{"formula": "tetragonal ordered In0.8Ga0.2P", "sg": "I-4", "case": "(100) facet, d_slab = 18.3 Å", "xc": "HSE03", "theoretical bandgap energy [eV]": 1.5, "experiment": "bulk In0.8Ga0.2P (alloy, F-43m): band gap 1.54 eV (single crystal, 300 K, direct, absorption)"}
{"formula": "tetragonal CoCaF4", "sg": "I4_1/a", "xc": "DFT-PBEsol", "theoretical bandgap energy [eV]": 1.1}
{"formula": "orthorhombic Cr2Se2ClI", "sg": "Pmm2", "case": "2D form, 1 monolayer", "xc": "DFT-HSE06", "theoretical bandgap energy [eV]": 1.0}
{"formula": "TiCo8", "sg": "I4/mmm", "case": "(100) surface, 11.2 Å film", "xc": "DFT-PBEsol", "theoretical bandgap energy [eV]": 0.0}